{"compound": "corundum-type vanadium sesquioxide", "space_group": "R-3c, No. 167", "method": "PBEsol+DMFT", "maximum long-time d-shell magnetic moment in the paramagnetic phase [μB]": 1.618, "largest instantaneous d-shell moment m_inst [μB]": 2.058, "quasiparticle mass renormalisation": 4.778}
{"compound": "Be1 Mg3 Te4", "space_group": "Cm, No. 8", "method": "HSE06+BSE", "refractive index n at 589 nm with electron-hole interaction": 2.831}
{"compound": "Nb7 Ta2", "space_group": "C2/m, No. 12", "system": "biaxially strained by +2% in the (100) plane", "method": "r2SCAN", "electronic DOS in a window of about ±0.2 eV centered on the Fermi energy [states/eV per atom]": 1.365, "average in-plane stress (σxx + σyy)/2 (tensile > 0) [GPa]": 1.798}
{"compound": "I5 In1 Na4", "space_group": "Immm, No. 71", "method": "PBEsol", "isotropic aggregate VS [km s⁻¹]": 1.415, "ΘD (elastic) [K]": 144.5}
{"compound": "Sn2 Te6 Zr1", "space_group": "P-31m, No. 162", "method": "r²SCAN+rVV10", "remark": "doubtful: it relaxed to a cell whose proportions differ from the given one's by over 8%", "electronic DOS in a window of about ±0.2 eV centered on the Fermi energy [states/eV per atom]": 0.733, "Voigt–Reuss–Hill shear modulus [GPa]": 7.67, "Young's modulus (Voigt–Reuss–Hill average) [GPa]": 21.23, "elastic tensor component C11 [GPa]": 60.46, "elastic tensor component C12 [GPa]": 28.52, "elastic tensor component C13 [GPa]": 21.58}
{"compound": "Cu1 Mn1 Zn6", "space_group": "P4/mmm, No. 123", "system": "biaxially strained by +2% in the (001) plane", "method": "r²SCAN+rVV10", "theoretical energy gap [eV]": 0.00}
{"compound": "Hf1 N4 Ta1 Ti2", "space_group": "Pmmm, No. 47", "method": "PBEsol", "lowest zone-center optical phonon frequency (negative if imaginary) [cm^-1]": 118.0}
{"compound": "TiTa3", "space_group": "Cmcm", "method": "PBEsol", "mean atomic volume [Å³/atom]": 17.3}
{"compound": "Cu1 Ir5", "space_group": "P4/mmm, No. 123", "method": "TASK", "electronic DOS in a window of about ±0.2 eV centered on the Fermi energy [states/eV per atom]": 0.870}
{"compound": "C1 Nb1 Ti1", "space_group": "R3m, No. 160", "method": "PBEsol", "mean atomic volume [Å³/atom]": 13.3}
{"compound": "ordered CrTe1.25Se0.75", "space_group": "R3, No. 146", "method": "PBEsol", "magnetic moment per atom [μ_B/atom]": 0.75}
{"compound": "Mg2PbGeSb4", "space_group": "I-4", "method": "HSE06", "CBM effective mass [m₀]": 0.05}
{"compound": "C1 N1 Ta2 Ti2", "space_group": "P-3m1, No. 164", "method": "vdW-DF3-opt1", "theoretical energy gap [eV]": 0.00}
{"compound": "Ga2Al4N5As", "space_group": "Cm", "method": "r2SCAN", "average distance between Ga and its 4 nearest neighbours [Å]": 2.053}
{"compound": "Cu1 Ir1 Ti1", "space_group": "Cmcm, No. 63", "method": "PET-OMAD-S (machine-learned potential)", "remark": "without LO-TO splitting", "highest phonon wavenumber at q = 0 (without LO–TO splitting) [cm^-1]": 289}
{"compound": "Al2 Mo1 Ni1", "space_group": "Fm-3m, No. 225", "system": "biaxially strained by +2% in the (001) plane", "method": "EAM (force field)", "mean atomic volume [Å³/atom]": 15.1}
{"compound": "I5 In4 Rb1", "space_group": "I4/m, No. 87", "method": "r²SCAN+rVV10", "CBM effective mass [m₀]": 0.38}
{"compound": "gallium antimonate", "space_group": "P2/c, No. 13", "method": "PBEsol", "heat of formation [eV atom⁻¹]": -1.65}
{"compound": "Ba1 La1 Si2 Zn2", "space_group": "P-3m1, No. 164", "system": "biaxially strained by -2% in the (0001) plane", "method": "PBEsol", "lowest zone-center optical phonon frequency (negative if imaginary) [cm^-1]": 73.93}
{"compound": "Ge2 O8 Si1 Sn1", "space_group": "P-4, No. 81", "method": "PBEsol", "total (electronic + ionic) dielectric constant": 5.7}
{"compound": "Hf2 S3 Se3 Ti1", "space_group": "R3, No. 146", "method": "HSE06", "theoretical energy gap [eV]": 0.96}
{"compound": "aluminum thiophosphate", "space_group": "I-4, No. 82", "method": "PBEsol", "hole conductivity effective mass (directional harmonic mean) [m₀]": 0.888, "Voigt–Reuss–Hill shear modulus [GPa]": 16.39, "Young's modulus (Voigt–Reuss–Hill average) [GPa]": 40.19, "elastic tensor component C11 [GPa]": 45.98, "elastic tensor component C12 [GPa]": 1.11}
{"compound": "Al1 Co1 Mn2", "space_group": "F-43m, No. 216", "system": "biaxially strained by +3% in the (110) plane", "method": "r²SCAN+rVV10", "remark": "doubtful: the run may have ended in a false, metastable or unconverged electronic or spin state", "maximum site-projected spin moment [μB]": 3.683}
{"compound": "Ag1 In1 Sn1", "space_group": "Pmc21, No. 26", "method": "HISS", "theoretical energy gap [eV]": 0.00}
{"compound": "Zr2N", "space_group": "P-31m", "method": "PBEsol", "electron-phonon resistivity at 300 K [μΩ·cm]": 106.4}
{"compound": "Al1 Au1 Te2", "space_group": "I-42d, No. 122", "method": "MACE-MPA-0 (machine-learned potential)", "mean atomic volume [Å³/atom]": 31.1}
{"compound": "beta-beryllium oxide", "method": "PBEsol on HSE06 bands+SOC", "orientation-averaged electron mobility at 300 K [cm²/(V s)]": 431.4, "electron mobility perpendicular to the c axis at 300 K [cm²/(V s)]": 407.1, "electron mobility along the c axis at 300 K [cm²/(V s)]": 480.0, "average in-plane electron mobility at 300 K (strain plane) [cm²/(V s)]": 407.1, "μe,⊥(300 K) along the strain-plane normal [cm²/(V s)]": 480.0}
{"compound": "Co4 Cu1 Ni4 Ru1", "space_group": "P2/m, No. 10", "method": "LDA", "magnetic moment per atom [μ_B/atom]": 0.89}
{"compound": "Ca4 Zn1", "space_group": "I4/mmm, No. 139", "system": "with the lattice vectors of Sr4Zn", "method": "r2SCAN", "remark": "without LO-TO splitting", "highest phonon wavenumber at q = 0 (without LO–TO splitting) [cm^-1]": 122}
{"compound": "K2Ca2AsP", "space_group": "P-4m2", "method": "r2SCAN", "mean atomic volume [Å³/atom]": 31.8}
{"compound": "Ag1 Cu6 Rh3", "space_group": "Pm, No. 6", "method": "LDA", "remark": "doubtful: it includes the strain energy of another functional's geometry", "heat of formation [eV atom⁻¹]": 0.15}
{"compound": "NaCdP", "space_group": "P4/nmm", "method": "rSCAN", "CBM effective mass [m₀]": 0.09}